hexagonal CaGe2Rh3 (P6/mmm) by OFR2 (remark: doubtful: the k-mesh, or the interpolation on it, may be too coarse) -> density of electronic states g(E) within roughly 0.2 eV on either side of the Fermi level 0.322 states/eV per atom
hexagonal MoReTe4 (P-6m2) by LDA -> density of electronic states g(E) within roughly 0.2 eV on either side of the Fermi level 0.603 states/eV per atom
monoclinic PtS6V2 (C2/m) by HSE12s -> density of electronic states g(E) within roughly 0.2 eV on either side of the Fermi level 0.141 states/eV per atom
monoclinic CHfNbZn (P2/m), lattice fixed to that of MgHfNbC by r2SCAN -> density of electronic states g(E) within roughly 0.2 eV on either side of the Fermi level 0.526 states/eV per atom, shear modulus (VRH average) 56.29 GPa, polycrystalline Young's modulus (Hill) 136.5 GPa, Poisson's ratio (Hill) 0.212, v_L (polycrystal) 4.250 km s⁻¹, transverse elastic wave velocity in the polycrystal 2.568 km s⁻¹
monoclinic Nb3Pt2Si4Ta (Cm) by PBEsol -> density of electronic states g(E) within roughly 0.2 eV on either side of the Fermi level 0.346 states/eV per atom
tetragonal Co5FeGa2 (I4/mmm), +2% strain applied along the [100] axis by rev-vdW-DF2 -> density of electronic states g(E) within roughly 0.2 eV on either side of the Fermi level 1.011 states/eV per atom, spin polarization near the Fermi level -59.44 %, largest local spin magnetic moment μ_spin 2.682 Bohr magnetons
CdGeAs2 (P-4m2), on the lattice of ZnGeAs2 by PBEsol+D3 -> density of electronic states g(E) within roughly 0.2 eV on either side of the Fermi level 0.098 states/eV per atom
orthorhombic CuSi (Immm) by PBEsol+D3(BJ) -> density of electronic states g(E) within roughly 0.2 eV on either side of the Fermi level 0.255 states/eV per atom, average Fermi velocity 8.280 10⁵ m/s